Calculated properties

With r²SCAN, we obtain for GaNi$_{6}$Ta in #123 a resistivity from phonons at 300 K (in the basal plane) of 16.34 μΩ cm, a resistivity from phonons at 300 K (along c) of 20.86 μΩ cm, an electron-phonon coupling constant λ of 0.080 and an electrons' mean free path at 300 K of 24.95 nm.
With HSE06, we obtain for Sn$_{2}$CuAu$_{2}$Ni in #71 (+1.5% strain applied along the [001] axis) a lowest optical phonon at the zone centre (negative if imaginary) of 45.50 cm⁻¹.